DFT results

Crystal & Space group & Case & Method & Remark & Result \\
\hline
Al4InP2Sb3 & Imm2 & +1.5% uniaxial strain along [001], other dimensions held & r²SCAN & doubtful & mean electron effective mass 0.41 m_e \\
MgV2O5 & Cmcm & at 9 GPa & HSE & - & largest spin moment on one atom 1.020 μB \\
Ba6MgZn2In3 & Immm & - & HSE & - & volume 38.0 Å³/atom \\
V2Bi5O12 & C2/m & spins ferromagnetic & WC & - & net magnetic moment 0.05 μB/atom \\
BaIn6Pb2 & P4/mmm & - & DFT-LDA & - & formation energy -0.16 eV/atom \\
TiNi3 & Pmmn & - & GGA-PBEsol & - & bulk modulus 213 GPa \\
PbSrBiSbO6 & F-43m & - & GGA-PBEsol & - & lowest optical phonon at the zone centre (negative if imaginary) -199.1 cm⁻¹; mean electronic relative permittivity 6.316; long-wavelength refractive index (mean over directions) 2.513; birefringence (extraordinary less ordinary index) 0.000 \\
zirconium monogermanide & F-43m & - & RPA@r2SCAN & - & formation energy 0.28 eV/atom \\
Te2SeSO8 & Cm & -2.4% uniaxial strain along [100] & GGA-PBEsol & - & mean electron effective mass 0.50 m_e \\
TiCo4Ni & F-43m & - & GGA-PBEsol & - & formation energy -0.12 eV/atom \\
C4H5BrN2O & P-1 & at 1 GPa & optB88-vdW & doubtful & mean electron effective mass 3.39 m_e \\
nickel trichloride & R-3c & - & HSE12 & - & calculated band gap 0.00 eV \\